Calculated properties

Formula; System; Functional; Remark; Intrinsic-atomic-orbital (IAO) charge of O (ground state) [e]
amorphous In2O3 capped with amorphous HfO2; "O atom (bonded to 2 In at 2.13 to 2.15 Å and 2 Hf at 2.18 to 2.25 Å; 2.3 Å from the defect's centre; 0.3 Å into the amorphous In2O3 from the interface) at an O vacancy (charge +2; 1.3 Å into the amorphous In2O3 from the interface) in a stack"; DFT-HSE06; "one small model of the interface; includes a wider rearrangement of the stack"; -0.80